Calculated properties

Sn4Ge7Si in P3m1, +0.75% shear strain between [0001] and [11-20] by GFN1-xTB (tight binding) -> energy relative to the unstrained structure 0.085 meV atom⁻¹, shear stress τ 0.133 GPa
YBaCuCrO5 in P4mm by GGA-PBEsol -> mean atomic volume 12.4 Å³ per atom
cubic barium titanate, -0.5% uniaxial strain along [110] by vdW-DF-cx -> me* 0.56 m_e [observed: unstrained BaTiO3 (phase not stated): electron mass 10 m_e (smallest effective mass, slightly oxygen-deficient)]
CsCu4Se3 in P4/mmm by GGA-PBE -> E_form -0.35 eV per atom
GaInPSb in R3m by PET-OMat-S (machine-learned potential) -> elastic constant C44 24.94 GPa, polycrystalline Poisson's ratio ν (Hill average) 0.256, empirically predicted hardness HV 4.414 GPa, aggregate compressional wave velocity VP 4.232 km/s, aggregate shear-wave velocity VS 2.424 km/s, Debye characteristic temperature from elastic data 263.6 K
CdMg2Se4Zn in R-3m by RPBE -> E_form -0.84 eV per atom
Cs3YBr6 in Fm-3m by r²SCAN (remark: doubtful) -> hole effective mass mh* harmonically averaged over directions 2.673 m_e
BaHgPbSe3 in P-6, at 8 GPa by GGA-PBE -> mean atomic volume 28.6 Å³ per atom
Ga4N3P in P-43m by MACE-MPA-0 (machine-learned potential) -> Hill-averaged shear modulus GH 51.83 GPa, Young's modulus (Voigt–Reuss–Hill average) 131.4 GPa, elastic constant C11 140.9 GPa, elastic constant C12 70.96 GPa, elastic constant C44 67.47 GPa, polycrystalline Poisson's ratio ν (Hill average) 0.268
FeCl3 (ferric chloride), two-dimensional structure by GGA-PBE -> theoretical band gap 0.74 eV
MgPbO2 in P4/nmm by GGA-PBE -> me* 0.38 m_e
CrN6Ta5 in P-31m by GGA-PBE -> DOS within ~0.4 eV of EF 0.359 states/eV per atom
bcc aluminum by SevenNet-0 (machine-learned potential) -> energy relative to hcp 48.05 meV atom⁻¹
Ca2GaLiO4 in P4/mmm by MACE-MPA-0 (machine-learned potential) -> bulk elastic modulus 99 GPa
ordered Ga2S1.5Se1.5 in P2/m by vdW-DF (remark: doubtful) -> DOS within ~0.2 eV of EF 0.133 states/eV per atom
C8Hf2Ta3V3 in Pm, +1% biaxial strain in the (100) plane by r2SCAN+rVV10 -> DOS within ~0.4 eV of EF 0.447 states/eV per atom